DFT results

bond-breaking step MoO2I2* → MoO2I* + I* on zinc-precovered molybdenum (110), 14.3 Zn nm⁻², cell cross-section 1.12 nm^2 by rev-vdW-DF2 (remark: this method missed its lab check on clean surfaces' barriers; an adsorbed state may be short-lived; it may split as it lands) → activation barrier from the adsorbed reactant 0.03 eV
the reaction Ru(acac)2(CO)2* → Ru(acac)(CO)2* + acac* on Ru(10-15) precovered with 5.9 CO per nm², 1.69 nm² cell, acac: acetylacetonate by RPBE//rev-vdW-DF2 (remark: DFT didn't follow the whole path; the reactant is unbound in this method, so this means little) → activation barrier from the adsorbed reactant 0.49 eV
the reaction HCOOH* → CHOH* + O* on Ir(211) precovered with 1.6 (EtCp) per nm², 1.82 nm² cell by optB88-vdW//rev-vdW-DF2 (remark: the same calculation in rev-vdW-DF2 missed its lab check on clean surfaces' barriers) → activation barrier from the adsorbed reactant 0.65 eV, reverse activation barrier from the separately adsorbed products 1.33 eV
splitting of chemisorbed CH3C(CH2)NH2 into adsorbed CH2C(CH2)NH2 and a hydrogen adatom on Al-terminated NiAl(100) by optB88-vdW//rev-vdW-DF2 (remark: the same calculation in rev-vdW-DF2 missed its lab check; a much lower path may exist) → activation barrier from the adsorbed reactant 1.35 eV, energy of the transition state relative to the gas-phase reactant -1.30 eV
CHCCH* dissociation into CHC* and CH* on Rh(100) by optB88-vdW//rev-vdW-DF2 (remark: the same calculation in rev-vdW-DF2 missed its lab check) → activation barrier from the adsorbed reactant 0.95 eV
PH3* → PH2* + H* on Co/Si-terminated CoSi2(110) by rev-vdW-DF2 (remark: this method missed its lab check) → activation barrier from the adsorbed reactant 0.79 eV, energy of the transition state relative to the gas-phase reactant -0.59 eV
the reaction SiH3Cl* → SiH2Cl* + H* on Si-terminated tetragonal MoSi2(112) precovered with 2.4 (CH3)3CN per nm², 1.65 nm² cell by r2SCAN+rVV10//rev-vdW-DF2 (remark: the same calculation in rev-vdW-DF2 missed its lab check on clean surfaces' barriers) → activation barrier from the adsorbed reactant 0.56 eV, reverse activation barrier from the separately adsorbed products 1.59 eV, energy of the transition state relative to the gas-phase reactant 0.22 eV
reaction Cu(acac)2* → Cu(CH3C(O)CHC(CH2)O)(acac)* + H* on Al/Cu-terminated θ-CuAl2(101), acac: acetylacetonate by r2SCAN+rVV10//rev-vdW-DF2 (remark: the same calculation in rev-vdW-DF2 missed its lab check; it probably has a faster way to split) → activation barrier from the adsorbed reactant 0.74 eV, energy of the transition state relative to the gas-phase reactant -3.87 eV